Compound, Symmetry, Functional, ΔE_f [eV atom⁻¹]
rhombohedral Pb4Hf3TiO12, R3, DFT-r2SCAN, -2.7